{"compound": "monoclinic Ni₈B₂As", "space_group": "C2/m", "method": "r2SCAN", "imaginary part of the interband dielectric function at 3 eV": 12, "imaginary part of the interband dielectric function at 5 eV": 7.6}
{"compound": "Sc3AgGa5", "space_group": "P-62m", "method": "r2SCAN", "unscreened Drude plasma frequency ħω_p [eV]": 3.08, "lowest of the three principal unscreened plasma energies [eV]": 2.96, "position of the lowest plasmon resonance [eV]": 14.41, "solar absorptivity of the opaque material [%]": 45, "fraction of daylight transmitted by a 10-nm-thick film [%]": 17, "width of the hyperbolic region [eV]": 0.00}